| Formula | System | Functional | F-Zn bond distance at the defect site [Å] |
|---|---|---|---|
| wurtzite GaN | (Zn_Ga + F_i) complex, Cs-symmetric defect, net charge -1 | RPBE at r²SCAN's lattice | 1.990 |